| crystal | space group | case | method | result |
|---|---|---|---|---|
| Fe3NiB2 | Fmm2 | (110) surface, 7.2 Å film | GGA-PBEsol | average nearest-neighbour interatomic distance 2.028 Å; distance between the top and bottom atomic planes of the slab 6.358 Å; min. internuclear distance 1.904 Å |
| cotunnite-type thorium disulfide | - | (001)-oriented surface, 8.6 Å thick | HSE03 | ionization potential (IP) 7.2 eV |